Calculated properties

Formula, Space group, System, Theory, Remark, Result
alpha-Al2O3, -, "interstitial C atom (C_i), spin magnetic moments of 1 and 0 μB in charge states +1 and 0, respectively, metastable in charge state +1", DFT-HSE06, one charge is never the lowest (negative U), (+1/0) thermodynamic transition level above the valence band edge 3.69 eV; (+1/0) thermodynamic transition level below the conduction band edge 4.42 eV
the reaction Al(C2H5)3(g) + Ni(CO)4(g) → NiAl(s) + 3 C2H4(g) + 4 CO(g) + 3/2 H2(g), -, -, ωB97M(2) with measured sublimation enthalpies and rev-vdW-DF2's formation energy of the solid, the same calculation in ωB97M-V missed its lab check, enthalpy of reaction at 298 K 5.21 eV
low-density a-InGaZnO4 model with ρ = 5.24 g·cm⁻³, -, "O atom (bonded to 1 Ga and 2 Zn; 3.56 Å from the defect) at interstitial H (charge -1; as H on metal; nearest metals Zn at 1.6 Å, Zn at 1.8 Å, Zn at 3.3 Å, Ga at 3.4 Å and Ga at 3.7 Å)", DFT-r2SCAN, "such values missed their lab check; a learned potential made the glass; usually not the lowest form at this charge; the sign means little, as η is near 1", oxygen-17 quadrupolar coupling C_Q 4.08 MHz; η (EFG) 0.95
HfO2, Pca21, "F on O's site next to Ti on Hf's site, in its lowest form at each charge", DFT-HSE06, the supercell may bias an open shell's anisotropy; not checked against measurements, "lowest principal value of the force dipole tensor at defect charge q = -1, Fermi level at the top of the valence band (positive when it dilates the crystal) 0.4 eV; middle of the three eigenvalues of the elastic dipole P, charge state q = -1, Fermi level pinned at the VBM, P > 0 for expansion 3.9 eV; P1 in the -1 charge state for EF = Ev (elastic dipole principal values ordered P1 ≥ P2 ≥ P3, positive for dilatation of the crystal) 7.7 eV"